Calculated properties

crystal, system, functional, remark, result
"Si(100)-(2×1) with one OH and one H per dimer, all OH on the same side of the dimer row", "reaction O-H* + MoO2Cl2 → O-MoO2Cl* + HCl (first ligand exchange), 1.18 nm² slab cell", r2SCAN+rVV10, not checked against measurements, "pre-reaction adsorption energy, negative when bound -0.95 eV; E_rxn (separated products vs. separated reactants) -0.21 eV; ΔE_rxn from the separated reactants to the adsorbed products, prior to desorption -0.35 eV; E_des (product) 0.15 eV"
isolated neutral Li–C atom pair, "lowest-energy state found, zero impact parameter, as a function of c.m. collision energy", scalar-relativistic MP2, not checked against measurements, classical turning point at 1000 eV 0.1349 Å; classical turning point at 3000 eV 0.0615 Å
monolayer MoS2 on a polar monolayer of α-In2Se3-type Al2Se3, "2×2 on √3×√3 cells, rotated by 30°, the polar layer strained to fit, the polar layer's dipole towards MoS2, which lies on its fourfold side", HSE06-D3(BJ) on r2SCAN+rVV10 geometries, not checked against measurements, electrostatic potential difference (top vacuum minus bottom vacuum) 1.950 V
rocksalt MgO with 1 Mg replaced by Be in a supercell of 16 formula units, "(111) film at +2% biaxial strain, space group Cm, pseudocubic axes a ≤ b ≤ c", r2SCAN+rVV10, this method missed its lab check; r2SCAN+rVV10 missed a lab check of how strain shifts anatase's soft mode, soft TO mode frequency for E ∥ a 365 cm-1; soft phonon frequency for polarization along b 365 cm-1; frequency of the soft mode polarized along c 365 cm-1; relative contribution of the soft mode to the lattice dielectric constant along a 0.19; soft-mode share of the b-axis lattice permittivity 0.16; proportion of the ionic dielectric response along c arising from the soft phonon 0.16
amorphous InGaZnO4 cooled from the melt at 270 K/ps, "O atom (bonded to 3 In and 1 Zn; 3.00 Å from the defect) at an O vacancy (charge +2; the missing O was bonded to 1 In, 1 Ga and 1 Zn; nearest metals Zn at 2.1 Å, In at 2.5 Å, Ga at 3.0 Å, Ga at 3.1 Å and Ga at 3.5 Å)", HSE06 on r2SCAN geometries, such values missed their lab check; a learned potential made the glass, ¹⁷O QCC (C_Q) 2.15 MHz
CH3CH(CH)NC(CH3)NCH(CH3)CH3 adsorbed on Al/Co-terminated CoAl(110), -, RPBE//rev-vdW-DF2, the same calculation in rev-vdW-DF2 missed its lab check; the program warned about an electronic state, "energy of formation from CH4(g), NH3(g) and H2(g) 9.49 eV"
zinc-blende GaAs, "point defect S(As), +1 charge state, 1 × 10²⁰ defects per cm³, excluding phonon scattering by free carriers", HSE06 (partly with r2SCAN force constants) + T-matrix and Boltzmann transport, the same calculation in r2SCAN missed its lab check on dopants that give free carriers, κ_lat at room temperature with the defects modeled as pure mass disorder 41.8 W/mK
o-phase Hf0.5Zr0.5O2(100) on an amorphous SiO2 layer, Si atom (bonded to 4 O at 1.59 to 1.82 Å; 2.9 Å from the defect's centre; 6.1 Å into the amorphous SiO2 from the interface) at an O vacancy (charge +2; 4.6 Å into the amorphous SiO2 from the interface) in a stack, PBEsol ΔSCF on HSE06 geometries, atoms' shifts narrowly missed their lab check; one small model of the interface; the alloy is an ordered stand-in; atoms move off their sites; the frozen core made Si's shifts 12% too large in test molecules, "final-state term in ΔE_B(Si 2p), taking the interior mean of the defect-free amorphous SiO2 as zero -0.05 eV"
a-In–Ga–Zn–O with cation ratio In:Ga:Zn = 2:1:1, "no defects, quench #7", r2SCAN ΔSCF, such values missed their lab check; a learned potential made the glass, change in the site-averaged binding-energy spacing ΔE_B(O 1s − In 3d) on going from crystalline In2O3 to the sample -0.01 eV; average O 1s − Ga 2p core-level binding energy difference minus that of crystalline β-Ga2O3 -0.38 eV; change in the site-averaged binding-energy spacing ΔE_B(O 1s − Zn 2p) on going from crystalline ZnO to the sample -0.42 eV
reaction SiF* → F* + Si* on Si-terminated hexagonal MoSi2(10-11), -, rev-vdW-DF2, this method missed its lab check, forward activation barrier from the adsorbed reactant 1.03 eV
gaseous NiO, name: nickel monoxide, B2GP-PLYP-D3(BJ)//ωB97X-D3(BJ), not checked against measurements; a ground state's spin is unsure, vertical electron detachment energy of the anion 1.38 eV
wurtzite Al0.75Sc0.25N with B on 8.33% of the cation sites, "(0001) film at 0% biaxial strain, one quasi-random Al32Sc12B4N48 cell, single domain", r2SCAN+rVV10, -, clamped-ion contribution to the piezoelectric constant e33 -0.53 C/m2; internal-strain contribution to the piezoelectric constant e33 2.78 C/m2; clamped-ion C33 414 GPa